crystal & symmetry & system & theory & remark & result \\
\hline
Au₅Ag₄ & I4/mmm & neutral V_Ag center, 27-atom cell & hybrid DFT (HSE06) & - & N(E) within ~0.4 eV of EF 0.221 states/eV per atom \\
YCuBi₂ & P4/nmm & (100) slab, 4.5 Å film & PET-MAD-S 1.6 (machine-learned potential) & - & γ_surf 0.51 J m-2 \\
Ti₃MoIr₂ & Cmmm & - & DFT (r2SCAN) & - & volume 15.0 Å³/atom \\
Fe₂Co & Fmmm & (001) slab, 5.9 Å film & DFT (r2SCAN) & - & work function 4.91 eV \\
SrCa₂Ir & Cmcm & (001) slab, 18.4 Å film & mBEEF & doubtful: it includes the strain energy of another functional's geometry & γ_surf 0.45 J m-2 \\
MgLaRhSi₂ & I4̄m2 & Sb_Si center, 1 in 10 & DFT (r2SCAN) & - & cell length a 4.203 Å; c 10.94 Å; mean dopant-site bond length (CN = 5) 2.736 Å; atomic volume change ΔΩ/Ω0 2.420 % \\
CsRbNbCl₄Br₂ & I4̄m2 & - & SG4 & - & volume 31.2 Å³/atom \\
CuGa₅Te₈ & C2 & Sb_Te center (site 1 of 4), 1 in 24 & DFT (r2SCAN) & - & cell length a 8.420 Å; b-axis lattice constant 11.91 Å; c 8.449 Å; mean dopant-site bond length (CN = 3) 2.634 Å; atomic volume change ΔΩ/Ω0 -0.558 % \\
Ca₄MgIn₃ & R3̄m & Ga_In center (14-fold site), 1 in 12 & r2SCAN+D3(BJ) & - & N(E) within ~0.4 eV of EF 0.447 states/eV per atom \\
gamma-Ge₃N₄ & Fd3̄m & W_Ge center (6-fold site), 1 in 24 & DD-r2SCANH & doubtful: a hybrid seldom loses a moment, so this one has probably kept a false state from its start & calculated largest spacing between adjacent energy levels near the Fermi level 2.046 eV; total magnetization of the cell 0.000 μB; largest local magnetic moment (spin contribution) 0.000 μB \\
LiPb5Cd2Te8 & P1 & far pair & DFT (r2SCAN) & doubtful & pair association energy (negative favors association) 0.023 eV \\
W₄Re₃MoSn₄ & Amm2 & - & DFT (PBEsol) & - & bulk elastic modulus 172 GPa \\
BiIn₃Te₆ & P2₁/m & 2D sheet, 1 layer & rVV10 & - & ΔHf -0.12 eV per atom \\
FeNi₅P & P4/mmm & - & PET-OMat-S (machine-learned potential) & - & volume 11.4 Å³/atom \\
RbLi₂YCl₆ & R3̄ & (112̄0) slab, 6.5 Å film & hybrid DFT (HSE06) & - & conduction band minimum below the vacuum level 1.85 eV \\
Cs₃RbTe₂ & P4̄m2 & neutral V_Te center, 24-atom cell & r2SCAN+D4 & - & calculated largest spacing between adjacent energy levels near the Fermi level 1.617 eV; calculated HOMO-LUMO gap 0.518 eV \\